Simulation summary

Compound & Space group & Functional & Remark & Alloy formation enthalpy from the C2/m parent compounds RbSc$_5$Te$_8$ and RbSc$_5$Se$_8$ [meV/atom] \\
\hline
RbSc$_5$Te$_4$Se$_4$ & Cm & LDA & doubtful: it includes the strain energy of another functional's geometry & 12.44 \\